With r²SCAN, we obtain for the (110) surface of Cu2HgGeSe2S2 (C2) (ending in Hg over Se) an E_vac − EF of 5.39 eV. Calculations on the Co–Pd antisite pair in Co₂PdTa₄Se₁₂ (C2/m, #12) (charge: 0) with r²SCAN+rVV10 yield an energy cost of swapping two nearby atoms of 0.90 eV. Calculations on the CeB₂O₄Cl (001) surface (P1̄, #2) (outermost layer Cl, subsurface Ce) with r²SCAN+U yield an outward relaxation of surface Cl atoms relative to the slab center of -0.03 Å. With r²SCAN+rVV10, we obtain for a self-trapped electron in α-SnS (Pnma) (remark: no self-trapped carrier was found) a polaron stabilization energy of 0.00 eV. Calculations on the (001) surface of La4Al2O9 (P21/c) (ending in 2 O over La, La, O, half a plane of O and Al, from the bulk band edges) with r²SCAN yield an ionization potential (IP) of 5.46 eV. With r²SCAN, we obtain for the hexagonal elpasolite Cs₂NaAlF₆ (0001) surface (outermost layer half a plane of Na, subsurface CsF₃, from the bulk band edges) an ionization potential (IP) of 5.64 eV. With r²SCAN with HSE06 band edges, we obtain for interstitial Si in NaCa2Si3O8(OH) (P-1) a zero-phonon line (ZPL) for hole capture at q = +1 of 4.56 eV, a Franck–Condon relaxation energy on hole trapping by the +1 charge state of 2.06 eV, a ⟨ħω⟩ (h⁺ capture, initial q = +1) of 69 meV, a lower bound to the Huang-Rhys S factor for hole capture at a centre in charge state +1 of 29.8, a classical energy barrier for hole capture by multiphonon emission at charge +1 of 0.76 eV and an emission peak energy for radiative hole capture in charge state +1 of 2.50 eV. With r²SCAN, we obtain for Al on C's site next to Si on C's site in C (Fd-3m) a ΔE relative to the closest pair (lowest found, q = -1, d = 2.52 Å) of -3.97 eV, a ΔE relative to the closest pair (lowest found, q = -1, d = 2.95 Å) of -3.92 eV and a ΔE relative to the closest pair (lowest found, q = -1, d = 3.56 Å) of -3.70 eV. Calculations on the (100) surface of CaScS2F (P4/nmm) (ending in CaScS2F over CaScS2F) with r²SCAN yield an outward relaxation of surface Ca atoms relative to the slab center of 0.06 Å, an outward relaxation of surface Sc atoms relative to the slab center of -0.37 Å and an outward relaxation of surface F atoms relative to the slab center of 1.02 Å. Calculations on the Li₂SnS₃ (133̄) surface (C2/c, #15) (outermost layer Li₂SnS₃, subsurface Li₂SnS₃, from the bulk band edges) with r²SCAN yield an ionization potential (IP) of 6.08 eV. Calculations on the As-As pair (As_Ge–As_Ge) in rutile germanium oxide with r²SCAN (remark: at or just beyond a band edge in HSE06) yield a (0/2-) level relative to the valence band maximum of 3.15 eV. Calculations on the Cr(SO₄)F (101̄) surface (C2/c, #15) (outermost layer O, subsurface CrSO₂F) with r²SCAN+U yield a magnetization integrated within the sphere around each topmost Cr atom of 2.35 μB. Calculations on CaC₂S₂O₆F₆ (Ca(OTf)2) (R3̄, #148) with r²SCAN+rVV10 yield a shortest C–F distance of 1.33 Å, a shortest S–O distance of 1.45 Å and a shortest Ca–O distance of 2.32 Å. With r²SCAN+rVV10 with HSE06 band edges, we obtain for a Cr substitutional on In (Cr_In) in ZB indium monophosphide a (+/0) level relative to the valence band maximum of 0.43 eV, a (+/0) level's depth below the conduction band minimum of 0.99 eV, a (0/-) level relative to the valence band maximum of 1.06 eV and a (0/-) level's depth below the conduction band minimum of 0.36 eV. When InP (F-43m) is measured, the defect level above the valence band is 0.56 eV (for Cr, donor, isolated substitutional, temperature-dependent Hall), the defect level above the valence band is 0.61 eV (for Cr, donor, Cr4+/Cr3+, DLTS and DLOS), the defect level above the valence band is 0.96 eV (for Cr, deep acceptor) and the defect level below the conduction band is 400 meV (for Cr, acceptor). Calculations on F on O's site in Ba3MgTa2O9 (P-3m1) (site 6i at 0.17 0.83 0.68) with r²SCAN with HSE06 band edges (remark: further charges may be stable) yield a (+/0) level relative to the valence band maximum of 4.36 eV and a (+/0) level's depth below the conduction band minimum of 0.50 eV. Calculations on a vanadium substitutional on Hf in ordered CaHf₀.₅Zr₀.₅O₃ (P2₁/c, #14) with r²SCAN with HSE06 band edges yield a number of singly occupied orbitals in the +1 charge state of 0.00, a number of singly occupied orbitals in the 0 charge state of 1, a number of singly occupied orbitals in the -1 charge state of 2 and a number of singly occupied orbitals in the -2 charge state of 3.